Calculated properties

At the HSE06 with spin-orbit coupling where it matters, at 300 K level, zircon-type scandium vanadate [I4$_{1}$/amd] shows an electron density-of-states effective mass (HSE06) of 1.09 m_e.
According to r2SCAN+rVV10, the (10$\bar{1}$0) surface plane of Al$_{3}$Sc$_{9}$O$_{2}$ [P$\bar{3}$m1] has an E$_{surf}$ of 1.6 J m⁻².